compound & symmetry & case & method & result \\
\hline
S3 Se1 Sn1 W1 & Imm2 & - & HSE12s & calculated E_gap 0.00 eV \\
HfRhAs & P-62m & (10-10) surface, 11.4 Å film & r²SCAN & mean nearest-neighbour (NN) spacing 2.586 Å; distance between the top and bottom atomic planes of the slab 10.05 Å; shortest interatomic distance 2.471 Å \\
LaPdAuIn & R3m & (11-20) surface, 7.1 Å film & r2SCAN+SOC & E_vac − EF 3.17 eV \\
Ru1 V1 W1 & P4/nmm & (100)-oriented surface, 7.6 Å thick film & rev-vdW-DF2 & density of states within about 0.2 eV of the Fermi energy 1.006 states/eV per atom \\
Au1 In2 Pd1 & P4/mmm & - & PET-OMAD-S (machine-learned potential) & GH 10.18 GPa; VRH-averaged elastic modulus E 29.59 GPa; second-order elastic constant C11 114.7 GPa; second-order elastic constant C12 100.8 GPa; second-order elastic constant C13 103.7 GPa; second-order elastic constant C33 111.4 GPa \\
CsRbTlSb & Imm2 & (010) surface, 9.3 Å film & r²SCAN & surface energy 0.25 J/m2 \\
Co1 P2 Sr1 V1 & I-4m2 & (100)-oriented surface, 7.6 Å thick film & HLE17 & net magnetic moment μ 0.54 μB/atom \\
Mg3Zn8Ga & Cm & neutral Zn vacancy (site 5 of 6), 36-atom cell & HSE12 & density of states within about 0.4 eV of the Fermi energy 0.234 states/eV per atom \\